Calculations on Nb₂Ti₅HfN₈ in I4/mmm with r²SCAN yield a density of states within about 0.4 eV of the Fermi level of 0.445 states/eV per atom.
With r²SCAN, we obtain for a Ta substitutional on Ti (Ta(Ti)) (next to 6 Al and 8 Ti) in Al₂Ti₃ in R3̄m (substitution level 1/21) a density of states within about 0.4 eV of the Fermi level of 0.635 states/eV per atom, a spin polarisation near the Fermi level of -10.48 %, a net spin moment of the cell of 9.814 μB and a largest spin moment on one atom of 0.818 μB.
Calculations on neutral antisite Sn on the Si sublattice (Sn(Si)) (site 5 of 12) in Sn₃GeSi₁₂ in Cm (32 atoms per supercell) with r²SCAN yield a density of states within about 0.4 eV of the Fermi level of 0.110 states/eV per atom.
Calculations on a Zn substitutional on Ni (Zn(Ni)) in Ni₃Mg₂As in R3̄m (substitution level 1/12) with vdW-DF3-opt2 yield a density of states within about 0.4 eV of the Fermi level of 0.498 states/eV per atom.
With TM, we obtain for Bi₂YbO₄I in P4/mmm a density of states within about 0.4 eV of the Fermi level of 0.568 states/eV per atom.
Calculations on Au₂Ti in P4/nmm with PBEsol yield a density of states within about 0.4 eV of the Fermi level of 0.494 states/eV per atom.
With LDA, we obtain for a neutral Si-on-Sn antisite (next to 1 C) in Sn2Si4C3Ge3 in Pm (24-atom cell) a density of states within about 0.4 eV of the Fermi level of 0.224 states/eV per atom.
With r²SCAN, we obtain for Mo₅WTa₂N₈ in P3m1 a density of states within about 0.4 eV of the Fermi level of 0.345 states/eV per atom.
Calculations on a neutral Pt vacancy in Ti3Pt4Si4 in C2/m (33-atom cell) with PBEsol yield a density of states within about 0.4 eV of the Fermi level of 0.570 states/eV per atom.
Calculations on an As substitutional on S (As(S)) (next to 3 Re) in Re₃TaS₄Te₄ in R3m (substitution level 1/16) with PBEsol yield a density of states within about 0.4 eV of the Fermi level of 0.443 states/eV per atom.
Calculations on FeTiSi in P6̄2m with PBEsol yield a density of states within about 0.4 eV of the Fermi level of 0.660 states/eV per atom, a spin polarisation near the Fermi level of 33.20 % and a largest spin moment on one atom of 0.871 μB.
With r²SCAN-L, we obtain for Ru substituting for Mo in Mo2GaC MAX phase in P63/mmc (1 in 16) a density of states within about 0.4 eV of the Fermi level of 0.608 states/eV per atom.
Calculations on a neutral Pt vacancy (site 3 of 3) in Fe6Pt5Ni in Immm (36-atom cell) with PBEsol yield a density of states within about 0.4 eV of the Fermi level of 0.820 states/eV per atom, a spin polarisation near the Fermi level of -34.90 %, a net spin moment of the cell of 57.85 μB and a largest spin moment on one atom of 2.922 μB.
Calculations on a neutral Nb-on-Pd antisite (site 2 of 5) in NbPd14Au in P4/mmm (32-atom cell) with PBEsol yield a density of states within about 0.4 eV of the Fermi level of 0.959 states/eV per atom.
Calculations on Pd₆Y₂P₃ in P31m with PBEsol yield a density of states within about 0.4 eV of the Fermi level of 0.418 states/eV per atom.
With r²SCAN, we obtain for Bi substituting for Ta (site 1 of 2) in Ta2TiSiC4 in P3m1 (1 in 8) a density of states within about 0.4 eV of the Fermi level of 0.327 states/eV per atom.
Calculations on InAlMg₆Sr in P4mm with r²SCAN+SOC yield a density of states within about 0.4 eV of the Fermi level of 0.375 states/eV per atom.
With r²SCAN, we obtain for a neutral Co vacancy (V(Co)) in CoRuSc₆ in I4/mmm (32 atoms per supercell) a density of states within about 0.4 eV of the Fermi level of 0.853 states/eV per atom, a spin polarisation near the Fermi level of 31.59 % and a largest spin moment on one atom of 1.225 μB.
Calculations on ZnFe₂Ba₃O₉ in P3̄m1 with r²SCAN yield a density of states within about 0.4 eV of the Fermi level of 0.276 states/eV per atom, a spin polarisation near the Fermi level of -29.04 % and a largest spin moment on one atom of 2.688 μB.
Calculations on an Al substitutional on Sn (Al(Sn)) (site 5 of 7) in Sn₇Ge₆Si₃ in P3m1 (substitution level 1/21) with r²SCAN yield a density of states within about 0.4 eV of the Fermi level of 0.097 states/eV per atom.
Calculations on NiCo₅Mn₄ in P4/mmm with HSE12 yield a density of states within about 0.4 eV of the Fermi level of 0.420 states/eV per atom, a spin polarisation near the Fermi level of -45.96 % and a largest spin moment on one atom of 4.110 μB.
Calculations on ScTiNi in Pnma with r²SCAN yield a density of states within about 0.4 eV of the Fermi level of 0.729 states/eV per atom.
With MVS, we obtain for neutral antisite Al on the Y sublattice (Al(Y)) in AlZnYLa in F4̄3m (32 atoms per supercell) a density of states within about 0.4 eV of the Fermi level of 0.578 states/eV per atom.
Calculations on Co2Cu4Al in Cm with PBEsol yield a density of states within about 0.4 eV of the Fermi level of 0.600 states/eV per atom, a spin polarisation near the Fermi level of -40.64 % and a largest spin moment on one atom of 1.657 μB.